First-principles data

- Y6Al2O (Fm-3m): HISS density of states within about 0.2 eV of the Fermi energy 0.772 states/eV per atom
- hafnium niobium telluride (HfNb₂Te₆) (C2/m), 2D slab, 2-layer slab: HSE06+D3(BJ) E_vac − EF 4.99 eV
- Fe-Co-Al compound FeCoAl₂ (Fm-3m), (110) surface, 4.0 Å thick film: PBEsol+SOC total magnetic moment per atom 0.65 μB per atom
- ordered Sc₀.₈₇₅Al₀.₁₂₅N (P2/m), neutral point defect V_N (site 1 of 4), 32-atom cell, chemical potentials of the pure elements: r2SCAN meta-GGA defect formation energy 4.18 eV
- Sn₃Ge₃Si (P1): HSE12s density of states within about 0.4 eV of the Fermi energy 0.053 states/eV per atom
- Au-Ag-Zn compound Au₅Ag₄Zn₄ (P-1), neutral point defect V_Au (next to 8 Au and 4 Zn), 26-atom supercell: DFT-LDA density of states within about 0.4 eV of the Fermi energy 0.305 states/eV per atom
- ordered Co₂WSi₀.₅Ge₁.₅ (Amm2): DFT-LDA E_form 0.07 eV/atom
- NbVC (C2/m), (010) surface, 7.5 Å film: PET-OMAD-S (machine-learned potential) specific surface energy 3.11 J/m2
- Ca-Ir-Zn compound Ca₃Ir₂Zn₃ (Cmcm): r²SCAN+SOC (remark: doubtful: it includes the strain energy of another functional's geometry) E_form -0.41 eV/atom
- Sn₂Ge₃C (P3m1), (11-20) surface, 5.9 Å thick film: optB88-vdW (remark: doubtful: it includes the strain energy of another functional's geometry) specific surface energy 0.59 J/m2
- monoclinic lanthanum niobate, point defect Re_Nb, 1/4 substitution: vdW-DF-cx (remark: doubtful: it includes the strain energy of another functional's geometry) substitution energy 5.21 eV
- iridium cobalt silicide (IrCo₇Si₈) (R3), point defect Fe_Co (site 3 of 3), 1/14 substitution: r²SCAN+rVV10 density of states within about 0.4 eV of the Fermi energy 0.470 states/eV per atom